compound & symmetry & case & method & remark & result \\
\hline
Nb1 Rh1 & P2/m & - & RPBE & not checked against measurements; the lattice has imaginary phonons at 295 K in one or more functionals & product ρλ of resistivity and mean free path (constant mean free path, xx, along a) 6.79 ×10⁻¹⁶ Ω m²; product ρλ of resistivity and mean free path (constant mean free path, yy, along b) 6.69 ×10⁻¹⁶ Ω m²; product ρλ of resistivity and mean free path (constant mean free path, zz) 12.0 ×10⁻¹⁶ Ω m²; product ρλ of resistivity and mean free path (constant mean free path, xz) -0.135 ×10⁻¹⁶ Ω m²; product ρλ of resistivity and mean free path (constant mean free path, averaged over directions) 7.89 ×10⁻¹⁶ Ω m² \\
Σ21 (4-21)[11-2] symmetric tilt grain boundary in rock-salt TiN & - & - & r2SCAN meta-GGA & not checked against measurements & grain boundary energy 2.403 J/m²; excess volume per area 0.60 Å \\
doubly H-occupied O vacancy in amorphous InGaZnO$_4$ & - & mean over sites & r2SCAN + transition-state theory & a learned potential made the glass; not checked against measurements & log10 of the lowest-barrier hop's rate per second (charge 0, H moves among the metals, at 100 °C) 3.1; log10 of the lowest-barrier hop's rate per second (charge 0, H moves among the metals, at 250 °C) 6.0; log10 of the lowest-barrier hop's rate per second (charge 0, H moves among the metals, at 400 °C) 7.6 \\
alpha-quartz silica & - & $\mathrm{Be_{Si}}$ center, net spin 1 μB at charge -1 and 0 μB at charge -2 & r2SCAN meta-GGA & this method missed its lab check & transition level above valence band (-1/-2) 2.75 eV; transition level below conduction band (-1/-2) 3.86 eV \\